Relaxed structures from a DFT study of Mn on In's site at the In core of the perfect 60° dislocation in InP (F-43m)

They can include metastable forms and reference structures, such as a clean host or a free molecule. Learned potentials proposed many of the starting structures, and made any amorphous part.

The defect in the dipole's cell (In287MnP288, net moment 4 μB), relaxed in r2SCAN:
576
Lattice="19.6787 -20.5315 -0.9592 23.5939 20.5315 0.4259 0 0 16.707" pbc="T T T"
P 23.939 -3.839 -0.062
In 19.053 -2.971 -0.07
P 16.707 -3.876 0.037
In 26.368 -2.998 -0.016
P 21.715 -7.25 0.124
P 29.096 -7.17 0.146
In 24.124 -6.398 0.096
P 21.511 -17.531 0.212
In 23.968 -16.651 0.205
P 24.137 -14.085 0.225
In 26.584 -13.245 0.231
P 26.647 -10.661 0.194
In 21.781 -9.811 0.202
In 29.081 -9.776 0.221
In 16.909 -6.416 0.207
In 31.516 -6.162 0.205
P 31.534 -3.527 0.184
P 11.417 -0.636 0.221
In 16.799 -16.684 0.273
P 16.948 -14.128 0.34
In 19.343 -13.239 0.265
P 19.38 -10.682 0.262
In 14.623 -9.852 0.398
P 14.552 -7.32 0.407
In 12.059 -3.089 0.446
In 34.139 -2.911 0.408
P 12.244 -10.718 0.537
In 9.825 -6.621 0.642
P 42.133 -0.464 0.586
In 37.443 0.427 0.622
P 34.978 -0.429 0.702
P 7.41 -7.333 0.767
P 9.8 -4.131 0.803
P 37.995 2.95 0.774
In 5.353 -2.93 0.933
In 33.441 4.047 0.947
In 35.853 7.295 0.893
P 33.437 6.558 1.006
P 6.037 -0.443 1.14
In 1.31 0.468 1.107
P 31.091 3.147 1.073
In 31.016 10.68 1.109
In 8.565 0.394 1.162
P 9.211 2.904 1.195
In 28.66 7.348 1.179
P 28.618 9.874 1.21
In 11.793 3.623 1.284
P 11.772 6.265 1.259
P 26.31 6.422 1.305
In 14.188 7.222 1.323
P 14.207 9.834 1.261
P 21.485 9.813 1.343
In 16.643 10.681 1.327
In 23.883 10.692 1.309
P 16.724 13.262 1.33
P 23.95 13.25 1.347
In 26.343 14.152 1.299
P 16.856 2.96 1.446
In 26.45 3.874 1.359
P 19.115 6.391 1.384
In 21.52 7.251 1.371
In 19.167 14.097 1.369
P 19.397 16.659 1.439
P 26.543 16.703 1.397
In 21.851 17.547 1.441
P 14.917 -0.546 1.477
P 24.106 2.957 1.469
In 19.266 3.827 1.474
In 17.265 0.411 1.633
P 22.16 -0.462 1.722
P 29.295 -0.511 1.689
In 24.533 0.421 1.705
P 20.279 -3.845 2.039
In 22.669 -2.99 1.999
In 31.376 0.789 2.011
P 27.761 -3.74 2.064
In 15.5 -2.998 2.107
Mn 30.125 -2.867 2.139
P 25.388 -7.228 2.192
In 20.491 -6.397 2.205
In 27.806 -6.308 2.207
In 20.349 -16.657 2.306
P 20.523 -14.098 2.347
In 22.94 -13.224 2.314
P 22.997 -10.658 2.291
P 30.278 -10.712 2.319
In 25.42 -9.8 2.274
P 18.11 -7.272 2.295
P 32.727 -7.149 2.307
P 17.931 -17.571 2.352
In 15.802 -13.239 2.438
In 18.19 -9.821 2.354
P 15.808 -10.699 2.474
In 13.363 -6.483 2.508
In 35.195 -6.375 2.454
P 13.22 -3.961 2.514
P 35.376 -3.8 2.505
In 11.049 -9.915 2.641
In 37.885 -2.995 2.569
P 11.016 -7.405 2.713
P 38.553 -0.487 2.7
In 41.002 0.43 2.679
In 34.007 0.665 2.831
In 6.283 -6.443 2.874
In 8.771 -3.175 2.918
In 36.939 3.911 2.874
P 6.372 -3.907 3.003
P 34.548 3.147 3.014
P 37.01 6.441 2.966
In 32.256 7.367 3.109
P 2.443 -0.425 3.192
In 4.91 0.47 3.224
In 29.919 4.029 3.167
P 29.868 6.543 3.25
P 32.218 9.882 3.18
P 9.522 -0.733 3.281
P 5.474 2.998 3.251
In 7.984 3.806 3.278
P 8.104 6.389 3.283
In 10.568 7.204 3.334
In 27.444 10.724 3.311
In 13.004 10.767 3.332
In 13.565 0.279 3.446
P 13.137 2.853 3.395
P 27.645 3.001 3.449
P 15.451 6.377 3.427
In 25.114 7.278 3.398
P 17.861 9.815 3.421
P 25.067 9.83 3.391
In 20.281 10.669 3.433
P 27.48 13.263 3.375
In 22.777 14.115 3.443
In 15.556 3.793 3.503
In 22.899 3.838 3.545
P 22.734 6.395 3.462
In 17.875 7.24 3.463
P 20.362 13.235 3.454
P 23.007 16.672 3.521
In 25.426 17.592 3.496
P 20.516 2.968 3.581
In 28.089 0.477 3.718
P 18.54 -0.453 3.764
P 25.759 -0.475 3.826
In 20.919 0.425 3.776
P 23.936 -3.84 4.114
In 19.054 -2.97 4.107
In 26.365 -3.003 4.078
P 16.707 -3.875 4.214
P 31.574 -3.55 4.204
P 21.714 -7.251 4.3
P 29.1 -7.169 4.306
In 24.124 -6.4 4.263
P 21.512 -17.531 4.389
In 16.799 -16.684 4.448
In 23.968 -16.651 4.381
P 24.138 -14.084 4.401
In 19.342 -13.239 4.44
In 26.584 -13.245 4.406
P 19.38 -10.682 4.438
P 26.648 -10.66 4.368
In 21.78 -9.811 4.376
In 29.082 -9.775 4.391
In 16.909 -6.415 4.383
In 31.528 -6.176 4.372
P 11.419 -0.635 4.402
P 16.948 -14.128 4.516
In 14.625 -9.85 4.574
P 14.553 -7.319 4.583
In 12.06 -3.088 4.622
In 34.148 -2.922 4.594
P 12.245 -10.714 4.714
In 9.825 -6.62 4.819
P 42.133 -0.464 4.761
In 37.446 0.426 4.793
P 7.41 -7.333 4.944
P 34.984 -0.434 4.87
P 37.996 2.949 4.949
P 9.801 -4.13 4.98
In 5.354 -2.93 5.109
In 33.447 4.061 5.121
In 35.857 7.3 5.069
P 33.44 6.569 5.182
P 6.037 -0.443 5.316
In 8.565 0.395 5.338
In 1.31 0.469 5.283
P 31.088 3.188 5.254
In 31.016 10.68 5.284
P 9.21 2.904 5.372
P 11.772 6.265 5.434
In 28.661 7.345 5.351
P 14.207 9.834 5.435
P 28.619 9.872 5.385
In 11.792 3.623 5.459
In 26.453 3.87 5.53
P 26.311 6.418 5.481
In 14.187 7.222 5.499
In 21.52 7.251 5.547
P 21.485 9.814 5.52
In 16.643 10.681 5.503
In 23.883 10.692 5.485
P 16.724 13.262 5.505
P 23.95 13.25 5.524
In 19.167 14.097 5.545
In 26.343 14.152 5.476
P 16.856 2.96 5.623
P 24.108 2.958 5.646
P 19.114 6.392 5.56
P 19.396 16.659 5.61
P 26.543 16.703 5.573
In 21.851 17.547 5.615
P 14.917 -0.546 5.654
In 19.266 3.827 5.651
In 17.265 0.411 5.81
P 22.162 -0.46 5.899
P 29.314 -0.432 5.87
In 24.535 0.422 5.878
P 20.282 -3.844 6.216
P 27.688 -3.796 6.233
In 22.671 -2.987 6.175
In 30.151 -2.912 6.247
In 31.413 0.848 6.179
In 15.501 -2.997 6.284
In 25.417 -9.809 6.448
P 25.379 -7.237 6.366
In 20.492 -6.396 6.381
In 27.807 -6.369 6.377
P 17.931 -17.571 6.528
In 20.349 -16.657 6.482
P 20.522 -14.099 6.523
In 22.939 -13.226 6.49
P 22.993 -10.661 6.467
P 30.277 -10.713 6.493
In 18.191 -9.82 6.531
P 18.111 -7.271 6.472
P 32.732 -7.157 6.482
In 15.804 -13.237 6.614
In 35.201 -6.384 6.634
P 15.809 -10.697 6.651
In 13.364 -6.483 6.685
P 13.221 -3.961 6.69
P 35.392 -3.807 6.681
In 37.9 -2.995 6.745
In 11.05 -9.913 6.818
P 11.016 -7.403 6.889
P 38.556 -0.485 6.874
In 41.005 0.431 6.855
In 6.283 -6.444 7.05
In 34.036 0.672 6.995
In 36.944 3.915 7.049
In 8.771 -3.176 7.095
P 37.012 6.444 7.142
P 6.372 -3.907 7.179
P 34.553 3.156 7.188
In 32.258 7.371 7.286
P 2.442 -0.425 7.368
In 4.91 0.47 7.4
P 5.474 2.998 7.427
In 29.915 4.046 7.353
P 29.866 6.556 7.43
P 32.219 9.885 7.357
P 9.522 -0.733 7.458
In 7.984 3.805 7.454
P 8.103 6.389 7.459
In 10.567 7.202 7.509
In 27.444 10.723 7.486
In 13.005 10.758 7.51
In 13.567 0.281 7.623
P 13.136 2.854 7.572
P 27.645 3.005 7.628
P 15.45 6.377 7.604
P 22.735 6.394 7.638
In 17.874 7.24 7.639
In 25.115 7.276 7.573
P 17.861 9.814 7.597
P 25.067 9.828 7.567
In 20.281 10.669 7.609
P 20.363 13.235 7.63
P 27.48 13.262 7.551
In 22.777 14.115 7.62
In 15.556 3.793 7.68
In 22.9 3.838 7.722
P 23.007 16.673 7.696
In 25.426 17.592 7.672
P 20.516 2.968 7.758
P 18.541 -0.453 7.941
In 28.085 0.488 7.926
P 25.761 -0.473 8.006
In 20.92 0.425 7.953
P 23.939 -3.842 8.29
In 19.055 -2.97 8.284
In 26.359 -2.992 8.287
In 24.125 -6.403 8.442
P 16.708 -3.874 8.392
P 31.576 -3.566 8.446
P 26.644 -10.664 8.545
P 21.715 -7.251 8.477
P 29.093 -7.183 8.49
In 31.524 -6.218 8.547
P 21.511 -17.531 8.565
In 16.802 -16.682 8.625
In 23.968 -16.652 8.558
P 24.136 -14.086 8.578
In 19.344 -13.238 8.617
In 26.583 -13.249 8.583
P 19.38 -10.681 8.615
In 21.781 -9.811 8.553
In 29.081 -9.792 8.57
In 16.91 -6.415 8.56
P 11.419 -0.636 8.576
P 16.949 -14.127 8.693
In 14.625 -9.85 8.751
P 14.554 -7.318 8.76
In 12.06 -3.089 8.798
In 34.197 -2.901 8.763
P 12.246 -10.713 8.89
P 42.133 -0.463 8.939
In 9.826 -6.62 8.995
P 34.99 -0.417 9.048
In 37.459 0.431 8.97
P 7.41 -7.332 9.121
P 37.998 2.954 9.125
P 9.801 -4.131 9.157
In 35.858 7.3 9.245
In 5.354 -2.93 9.285
In 33.448 4.062 9.297
P 31.089 3.189 9.431
P 33.441 6.57 9.359
P 6.037 -0.443 9.492
In 8.565 0.395 9.516
In 1.31 0.468 9.46
P 9.21 2.904 9.548
In 28.659 7.351 9.532
In 31.016 10.681 9.462
In 11.792 3.622 9.636
P 11.771 6.264 9.611
P 14.207 9.831 9.614
P 28.618 9.876 9.563
In 26.452 3.87 9.712
P 19.114 6.391 9.737
P 26.311 6.418 9.659
In 14.188 7.219 9.676
In 21.52 7.251 9.724
P 21.485 9.813 9.696
In 16.644 10.676 9.681
In 23.883 10.692 9.661
P 16.727 13.258 9.684
P 23.951 13.25 9.7
In 19.171 14.095 9.723
In 26.343 14.152 9.652
P 26.543 16.703 9.749
P 14.917 -0.545 9.831
P 16.855 2.96 9.8
P 24.107 2.957 9.823
In 19.266 3.827 9.827
P 19.401 16.658 9.79
In 21.855 17.547 9.793
In 17.266 0.412 9.987
P 22.163 -0.461 10.076
P 29.317 -0.423 10.065
In 24.534 0.422 10.063
P 20.284 -3.844 10.393
P 27.682 -3.799 10.424
In 22.673 -2.988 10.355
In 31.417 0.856 10.368
P 25.377 -7.238 10.546
In 15.501 -2.997 10.461
In 30.129 -2.897 10.477
P 22.993 -10.661 10.644
In 25.416 -9.811 10.627
P 18.111 -7.271 10.649
In 20.493 -6.396 10.559
In 27.804 -6.375 10.563
P 17.932 -17.57 10.705
In 20.349 -16.657 10.659
P 20.522 -14.098 10.701
In 22.939 -13.227 10.667
P 30.277 -10.716 10.674
In 18.191 -9.82 10.708
P 32.73 -7.157 10.665
In 15.805 -13.236 10.792
P 15.809 -10.696 10.828
In 35.202 -6.386 10.81
In 13.364 -6.483 10.861
P 13.221 -3.96 10.867
P 35.39 -3.808 10.863
In 37.903 -2.994 10.924
In 11.05 -9.913 10.995
In 41.007 0.431 11.034
P 11.016 -7.404 11.066
P 38.557 -0.485 11.054
In 6.283 -6.444 11.227
In 34.04 0.676 11.179
In 36.946 3.917 11.227
In 8.77 -3.177 11.272
P 37.013 6.446 11.319
P 6.37 -3.908 11.356
P 34.554 3.16 11.365
P 2.442 -0.425 11.545
In 29.915 4.046 11.535
In 32.258 7.371 11.464
P 32.219 9.885 11.534
P 9.518 -0.735 11.634
In 4.91 0.47 11.577
P 5.474 2.998 11.604
In 7.984 3.805 11.632
P 8.103 6.388 11.637
P 29.866 6.556 11.608
P 13.136 2.855 11.749
In 10.567 7.198 11.687
P 25.067 9.829 11.743
In 27.444 10.724 11.665
In 13.005 10.754 11.688
P 27.48 13.263 11.728
In 13.568 0.283 11.801
P 27.645 3.005 11.808
P 15.45 6.377 11.782
P 22.734 6.394 11.815
In 17.875 7.238 11.817
In 25.114 7.278 11.75
P 17.862 9.813 11.775
In 20.281 10.669 11.786
P 20.364 13.234 11.808
In 22.779 14.115 11.797
In 25.427 17.592 11.849
P 20.515 2.967 11.934
In 15.556 3.793 11.857
In 22.899 3.838 11.9
P 23.008 16.672 11.875
P 18.54 -0.453 12.117
In 20.92 0.425 12.13
In 28.086 0.49 12.129
P 25.761 -0.473 12.187
P 23.939 -3.842 12.47
In 19.055 -2.97 12.461
In 26.359 -2.99 12.488
In 24.124 -6.402 12.624
P 16.708 -3.875 12.568
P 31.57 -3.561 12.638
P 21.511 -17.531 12.743
In 23.968 -16.652 12.735
P 26.644 -10.664 12.724
In 21.781 -9.811 12.732
P 21.715 -7.251 12.654
P 29.092 -7.182 12.672
In 16.91 -6.415 12.737
In 31.522 -6.215 12.733
P 11.417 -0.638 12.748
In 16.802 -16.682 12.803
P 24.136 -14.086 12.755
In 19.343 -13.239 12.795
In 26.583 -13.249 12.761
P 19.38 -10.681 12.793
In 29.08 -9.791 12.75
P 16.949 -14.127 12.87
In 14.625 -9.85 12.928
P 14.553 -7.318 12.937
In 34.194 -2.901 12.947
In 12.059 -3.09 12.975
P 12.246 -10.714 13.067
P 42.133 -0.463 13.117
In 9.825 -6.622 13.173
P 34.99 -0.418 13.228
In 37.458 0.431 13.15
P 7.41 -7.333 13.298
P 9.8 -4.132 13.333
P 37.998 2.954 13.303
In 35.857 7.3 13.423
In 5.353 -2.93 13.463
In 33.447 4.06 13.477
P 33.441 6.568 13.536
In 1.31 0.468 13.637
P 31.089 3.184 13.609
In 31.016 10.68 13.64
P 6.037 -0.443 13.67
In 8.565 0.395 13.693
P 9.21 2.904 13.725
In 28.659 7.348 13.711
P 28.618 9.874 13.741
In 11.792 3.623 13.815
P 11.771 6.265 13.79
P 26.31 6.42 13.835
P 14.206 9.834 13.794
In 23.883 10.692 13.838
In 26.343 14.152 13.829
In 26.449 3.873 13.891
P 19.115 6.391 13.914
In 14.187 7.221 13.854
In 21.52 7.251 13.901
P 21.486 9.813 13.874
In 16.644 10.678 13.858
P 16.725 13.26 13.862
P 23.951 13.25 13.878
In 19.17 14.096 13.9
P 26.543 16.703 13.927
P 14.917 -0.546 14.007
P 16.856 2.96 13.977
P 24.106 2.956 14
In 19.266 3.826 14.005
P 19.4 16.659 13.969
In 21.854 17.547 13.971
In 17.266 0.411 14.163
In 24.533 0.421 14.246
P 22.161 -0.461 14.252
P 29.312 -0.429 14.258
In 22.671 -2.987 14.534
P 20.282 -3.844 14.569
P 27.689 -3.792 14.612
In 15.5 -2.998 14.637
In 31.41 0.851 14.555
P 25.379 -7.236 14.725
In 20.493 -6.396 14.737
In 27.805 -6.366 14.749
In 30.151 -2.901 14.709
In 20.348 -16.658 14.837
In 22.939 -13.226 14.844
P 22.993 -10.661 14.821
In 25.416 -9.808 14.806
P 18.111 -7.271 14.826
P 17.931 -17.571 14.883
P 20.522 -14.099 14.878
P 30.277 -10.712 14.854
In 18.191 -9.82 14.885
P 32.725 -7.148 14.851
In 15.804 -13.237 14.969
P 15.809 -10.697 15.005
In 13.363 -6.483 15.038
In 35.197 -6.38 14.987
P 13.219 -3.96 15.044
P 35.387 -3.804 15.045
In 37.897 -2.994 15.102
In 11.05 -9.914 15.172
P 11.016 -7.405 15.243
P 38.553 -0.485 15.234
In 41.003 0.431 15.212
In 6.283 -6.444 15.404
In 8.77 -3.177 15.449
In 34.035 0.673 15.363
In 36.945 3.916 15.405
P 6.37 -3.907 15.533
P 34.555 3.157 15.542
P 37.012 6.444 15.497
In 32.258 7.368 15.642
P 2.443 -0.425 15.722
In 29.917 4.039 15.717
P 32.219 9.882 15.712
P 9.519 -0.734 15.811
In 4.911 0.47 15.754
P 5.474 2.998 15.781
In 7.984 3.805 15.809
P 8.103 6.389 15.814
P 29.867 6.551 15.786
In 27.444 10.724 15.841
P 13.137 2.854 15.926
In 10.567 7.202 15.866
In 25.113 7.278 15.928
P 25.067 9.83 15.92
In 13.003 10.764 15.867
P 27.48 13.263 15.905
In 13.566 0.281 15.977
P 27.642 3.007 15.982
In 15.556 3.793 16.034
P 15.451 6.377 15.958
P 22.734 6.394 15.992
In 17.875 7.239 15.993
P 17.861 9.814 15.952
In 20.281 10.669 15.963
P 20.363 13.234 15.985
In 22.778 14.115 15.974
In 25.426 17.592 16.026
P 20.515 2.967 16.111
In 22.899 3.838 16.077
P 23.007 16.672 16.052
P 18.539 -0.454 16.293
In 20.919 0.424 16.307
In 28.087 0.495 16.33
P 25.761 -0.476 16.36
